Computed values

According to HSE06 on r²SCAN geometries, a Zn atom (neighbours O at 1.93, 1.94 and 2.01 Å; nearest metal Ga at 2.71 Å; 2.25 Å from the defect) at an O vacancy holding one H (charge 0; as H on metal; the missing O was bonded to 1 In, 1 Ga and 1 Zn; nearest metals Ga at 1.3 Å, Zn at 2.2 Å, In at 2.3 Å, In at 3.1 Å and Ga at 3.5 Å) in amorphous InGaZnO<sub>4</sub> quenched at 270 K/ps (remark: not checked against measurements; a learned potential made the glass; it may ionize in a larger cell; the isotropic part lacks core polarization; this form is never the stable one in HSE06) has an A<sub>iso</sub>(⁶⁷Zn) of 125 MHz, a principal ⁶⁷Zn HFCC (smallest in magnitude) of 114 MHz, an intermediate-magnitude principal value of the ⁶⁷Zn hyperfine tensor of 118 MHz and a principal value of A(⁶⁷Zn) with the largest magnitude of 142 MHz. According to HSE06 on r²SCAN geometries, a Zn atom (neighbours O at 1.97, 1.97, 2.10 and 2.10 Å; nearest metal Ga at 2.84 Å; 3.76 Å from the defect) at an O vacancy holding one H (charge 0; as H on metal; the missing O was bonded to 2 Ga and 1 Zn; nearest metals Zn at 1.7 Å, Ga at 1.8 Å, Ga at 2.2 Å, Zn at 3.8 Å and Zn at 3.8 Å) in amorphous gallium zinc oxide with an atomic Ga:Zn ratio of 2:1 (remark: not checked against measurements; a learned potential made the glass; the structure isn't a minimum in HSE06; it may ionize in a larger cell; the isotropic part lacks core polarization; this form is never the stable one in HSE06) has an A<sub>iso</sub>(⁶⁷Zn) of 28.8 MHz, a principal ⁶⁷Zn HFCC (smallest in magnitude) of 27.5 MHz, an intermediate-magnitude principal value of the ⁶⁷Zn hyperfine tensor of 28.1 MHz and a principal value of A(⁶⁷Zn) with the largest magnitude of 30.9 MHz.